Computed values

Bi4In4O16H (Pm, no. 6), without spin polarization
functional: r²SCAN
ΔE_f: -1.30 eV/atom

Al3Zr10Sb3 (Fmm2, no. 42)
functional: r²SCAN
ΔE_f: -0.68 eV/atom

GaPtZr (Pnma, no. 62)
functional: r²SCAN
ΔE_f: -1.04 eV/atom

GdTiGe (I4/mmm)
functional: r²SCAN
ΔE_f: -0.81 eV/atom

HfCdTlF7 (Cmcm, no. 63)
functional: PBE0
ΔE_f: -3.10 eV/atom

Ag2Se (P212121), no spin
functional: r²SCAN+rVV10
ΔE_f: -0.12 eV/atom
experiment: Ag2Se (P212121): formation enthalpy -38 kJ/mol, or -0.131 eV/atom (298 K)

FeMn2Ge3 (P3, no. 143)
functional: r²SCAN
ΔE_f: -0.01 eV/atom

Sn4Ta5 (I4/m, no. 87)
functional: r²SCAN
ΔE_f: 0.12 eV/atom

BiSn8Be8As12P3 (C2, no. 5)
functional: r²SCANh
ΔE_f: -0.23 eV/atom

Al5CuZr2 (I4/mmm, no. 139)
functional: r²SCAN
ΔE_f: -0.51 eV/atom

ordered Hf0.5Ti0.5W2 (F-43m, no. 216)
functional: r²SCAN
ΔE_f: -0.06 eV/atom

HgSrAs2O7 (P-1, no. 2)
functional: r²SCAN
ΔE_f: -1.66 eV/atom

GaCdON (Pna21, no. 33)
functional: r²SCAN+rVV10
ΔE_f: -0.95 eV/atom

Li3AsO4 (Pmn21)
functional: PBE0
ΔE_f: -2.01 eV/atom
experiment: formation enthalpy -1702.4 kJ/mol (298 K)

AlCd2AgO4 (I-42m, no. 121)
functional: r²SCAN
ΔE_f: -1.63 eV/atom

Bi3Sr4 (I-43d, no. 220)
functional: GGA-PBEsol
ΔE_f: -0.93 eV/atom

AlLiK2P2 (Ibam, no. 72)
functional: r²SCAN+rVV10
ΔE_f: -0.80 eV/atom

α-Bi2O2(SeO3) (Aem2)
functional: r²SCAN+rVV10
ΔE_f: -1.26 eV/atom
experiment: formation enthalpy -902.5 kJ/mol (polycrystal, 298.15 K, solution calorimetry)

Hf2S (P63/mmc, no. 194)
functional: GGA-PBEsol
ΔE_f: -1.11 eV/atom

Ca3Nb2O8 (C2/m)
functional: r²SCAN
ΔE_f: -3.12 eV/atom

Pt2SnSe3 (P-3m1)
functional: r²SCAN+rVV10
ΔE_f: -0.43 eV/atom

Cu2Ce2As3O (P4/nmm, no. 129)
functional: r²SCAN
ΔE_f: -1.47 eV/atom

PbSrO2 (P21/m, no. 11)
functional: r²SCAN
ΔE_f: -2.09 eV/atom

Al4Co5Mn (R-3m, no. 166)
functional: r²SCAN
ΔE_f: -0.46 eV/atom